DFT results

- Tl2ZrBr6 (R-3, #148): hybrid DFT (HSE06) calculated band gap 3.6 eV